Computed values

compound & system & theory & remark & initial-state In 1s binding-energy shift (relative to its element's mean in the defect-free film) [eV] & initial-state In 1s binding-energy shift (relative to the same atom without the defect) [eV] \\
\hline
a-InGaZnO4 (low density, 5.24 g/cc) & In atom (bonded to 5 O; 3.51 Å from the defect) at interstitial H (charge -1; as H on metal; nearest metals Zn at 1.7 Å, Zn at 1.8 Å, Ga at 3.3 Å, In at 3.5 Å and In at 3.6 Å) & r²SCAN & not checked against measurements; a learned potential made the glass; usually not the lowest form at this charge; includes a lasting rearrangement of the glass; without the cell's charged background, about 0.2 eV higher per unit of positive charge; with the core hole its sign may differ & -0.19 & 0.09 \\